Calculated properties

Task: estimate the ωB97M-V//r2SCAN+rVV10 result for the reaction O-Sn(NMe2)3* + H2O + H2O → O-Sn(NMe2)2(OH)* + HNMe2 + H2O (co-reactant's ligand exchange; following O-H* + Sn(NMe2)4 → O-Sn(NMe2)3* + HNMe2; the grafted Sn is bonded to one O of the surface) on hydroxylated (101) surface of α-cristobalite SiO₂, 4.9 OH nm⁻², all single silanols (1.63 nm² simulation cell) (remark: not checked against measurements).
Answer: co-adsorption energy of both molecules before reaction (negative if bound) -1.13 eV, reaction energy (from the separated reactants to the separated products) -0.17 eV, reaction energy (from the separated reactants to the separated products, at the best site found) -0.29 eV, reaction energy (from the separated reactants to the adsorbed products, before desorption) -1.56 eV and desorption energy of both gaseous products 1.39 eV